DD-RSH-CAM gives Ga replacing Ti (GaTi) in tausonite (strontium titanate) a displacement of Ga from the lattice site in charge state +1 of 0.21 Å.